{"formula": "CeS2 (cerium disulfide)", "sg": "P4/nmm, no. 129", "case": "(100) facet, 4.0-Å-thick slab", "xc": "BEEF-vdW", "remark": "doubtful: it includes the strain energy of another functional's geometry", "E_surf [J/m^2]": 0.14}